Computed values

| compound | symmetry | system | method | remark | a_iso(²⁷Al) [MHz] | axial part b of the aluminum-27 hyperfine interaction (A∥ = A_iso + 2b) [MHz] |
|---|---|---|---|---|---|---|
| alpha-aluminium oxide | R-3c | Si atom occupying an Al lattice site neighboring a Zn atom occupying an Al lattice site, charge +1, spin 1/2, about C1 symmetry, nucleus: Al with 6 O at 1.85 to 1.97 Å, 1.86 Å from the atom with the most spin | r²SCAN on HSE06 geometries | the isotropic part lacks core polarization | -9.80 | -0.40 |
| aluminium nitride | - | O atom occupying a N lattice site neighboring a S atom occupying a N lattice site, charge +1, spin 1/2, about C1 symmetry, nucleus: Al with 4 N at 1.87 to 1.89 Å, 5.01 Å from the atom with the most spin | r²SCAN on HSE06 geometries | this charge is never the stable one; the isotropic part lacks core polarization | 34.3 | 1.86 |